- Y₄Ru₃Pd (P4/mmm): r²SCAN elastic constant (C11) 173 GPa, elastic constant (C12) 95.7 GPa, elastic constant (C13) 73.4 GPa, elastic constant (C33) 192 GPa, elastic constant (C44) 38.2 GPa, elastic constant (C66) 57.6 GPa
- Ba₂Cu₂Zn₃ (C2/m): r²SCAN elastic constant (C44) 39.8 GPa, elastic constant (C55) 16.9 GPa, elastic constant (C66) 6.6 GPa, elastic constant (C15) -8.4 GPa, elastic constant (C25) 3.1 GPa, elastic constant (C35) 5.7 GPa
- CaAg(SeO₃)₂ (C2/c): r²SCAN elastic constant (C44) 40.2 GPa, elastic constant (C55) 16.4 GPa, elastic constant (C66) 14.2 GPa, elastic constant (C15) -2.8 GPa, elastic constant (C25) 10.8 GPa, elastic constant (C35) 7.7 GPa
- Fe3Co3Ge2 (Pmmm): r²SCAN elastic constant (C11) 347 GPa, elastic constant (C12) 93.1 GPa, elastic constant (C13) 159 GPa, elastic constant (C22) 351 GPa, elastic constant (C23) 146 GPa, elastic constant (C33) 252 GPa
- La₂Ni₂Al₃ (C2/m): r²SCAN elastic constant (C11) 118 GPa, elastic constant (C12) 61.4 GPa, elastic constant (C13) 54.7 GPa, elastic constant (C22) 145 GPa, elastic constant (C23) 57.9 GPa, elastic constant (C33) 135 GPa
- half-Heusler NdPdBi: r2SCAN+rVV10 elastic constant (C11) 146 GPa, elastic constant (C12) 55.1 GPa, elastic constant (C44) 38.9 GPa
- LaRhTe (P3m1): r²SCAN elastic constant (C11) 141 GPa, elastic constant (C12) 138 GPa, elastic constant (C13) 56.8 GPa, elastic constant (C33) 110 GPa, elastic constant (C44) 38.2 GPa, elastic constant (C14) 0.0 GPa
- Ti₈In₂Sb (C2/m): r²SCAN elastic constant (C46) 11.4 GPa
- kurgantaite SrCaB₅O₉Cl·H₂O: r²SCAN elastic constant (C44) 29.4 GPa, elastic constant (C55) 63.3 GPa, elastic constant (C66) 62.4 GPa, elastic constant (C14) 1.7 GPa, elastic constant (C15) -5.0 GPa, elastic constant (C16) -9.7 GPa
- CrFe₅ (C2/m): r²SCAN elastic constant (C11) 252 GPa, elastic constant (C12) 110 GPa, elastic constant (C13) 87.3 GPa, elastic constant (C22) 229 GPa, elastic constant (C23) 126 GPa, elastic constant (C33) 252 GPa
- TiNbZn₂ (P4/mmm): r²SCAN elastic constant (C11) 197 GPa, elastic constant (C12) 100 GPa, elastic constant (C13) 106 GPa, elastic constant (C33) 189 GPa, elastic constant (C44) 120 GPa, elastic constant (C66) 38.5 GPa
- Bi₄FeAl₇O₁₈ (P2): r2SCAN+U elastic constant (C11) 176 GPa, elastic constant (C12) 60.5 GPa, elastic constant (C13) 84.7 GPa, elastic constant (C22) 248 GPa, elastic constant (C23) 69.3 GPa, elastic constant (C33) 200 GPa